First-principles data

When Hf3WO8 (space group Cmmm, #65) is calculated with DFT (PBE) (remark: doubtful), the density of states N(E) averaged over approximately E_F ± 0.4 eV is 0.520 states/eV per atom. We ran DFT-LDA on a (110)-oriented surface of AlAs (aluminum arsenide) (10.1 Å film) and found that its ionization energy is 5.52 eV. Experimentally, AlAs (F-43m) has an ionisation energy of 6 eV. When Hf_Mo⁰ in Ti2HfMoC4 (space group P2/m, #10) (32-atom cell) is calculated with DFT (PBE), the mean outward relaxation of the nearest neighbours around the defect is 0.050 Å and the maximum host-atom displacement is 0.054 Å. When In_Mo (site 1 of 3) in NbMo3S8 (space group Pmm2, #25) (1 in 6) is calculated with GFN1-xTB (tight binding) (remark: doubtful: it relaxed to a cell whose proportions differ from the given one's by over 8%), the density of states N(E) averaged over approximately E_F ± 0.4 eV is 0.581 states/eV per atom. We ran B3LYP on HfZrTi2O8 (space group Cm, #8) and found that its theoretical bandgap energy is 4.54 eV. We ran HSE06@PBE on the (010) surface of HfO2 (space group P21212) (7.7 Å film) and found that its ionization energy is 5.00 eV. We ran DFT (PBE) on Al2GaP3 (space group P3m1, #156) and found that its theoretical largest gap near E_F is 1.609 eV and its theoretical highest occupied to lowest unoccupied eigenvalue gap is 1.609 eV. When a (110)-oriented surface of RuCoAl2 (space group P4/mmm, #123) (8.2 Å film) is calculated with DFT (PBEsol), the WF is 4.87 eV. When a neutral O interstitial in ZrTiN2 (space group R-3m) (32-atom cell, from the pure elements) is calculated with optB88-vdW (remark: doubtful: it includes the strain energy of another functional's geometry), the E_f is 1.29 eV. We ran DFT (r2SCAN) on ordered Ta0.5Nb0.5N (space group P-6, #174) and found that its a-axis length is 5.218 Å and its unit-cell parameter c is 5.829 Å. We ran PBE+D3(BJ) on VSe2 (vanadium diselenide) (space group P-3m1, #164) (remark: not the ground state) and found that its a-axis length is 3.294 Å, its unit-cell parameter c is 5.993 Å, its density ρ is 6.160 g/cm^3, its mean nearest-neighbour distance is 2.468 Å and its average interlayer distance d is 5.993 Å. As measured, it has a = 3.35, c = 6.1 Å (1T). We ran DFT (r2SCAN) on a neutral Hf vacancy (site 2 of 2) in SnHf2SiO8 (space group Imm2) (24-atom cell, from the pure elements) (remark: doubtful: it includes the strain energy of another functional's geometry) and found that its E_f is 17.30 eV. When Se_S (next to 3 Mo) in ZrMoS4 (space group P-6m2, #187) (1 in 16) is calculated with r2SCAN+D3(BJ), the substitution energy is 0.24 eV. We ran DFT (PBE) on Cs2PbGeI6 (space group Pmc2_1, #26) and found that its formation enthalpy is -1.11 eV atom⁻¹. We ran PBE+D3(BJ) on Se_C⁰ in MgPbCSe (space group R3m, #160) (28-atom cell) and found that its density of states N(E) averaged over approximately E_F ± 0.4 eV is 0.181 states/eV per atom. When O_i⁰ in niningerite (magnesium sulphide) (32-atom cell) is calculated with DFT (r2SCAN), the maximum host-atom displacement is 0.648 Å.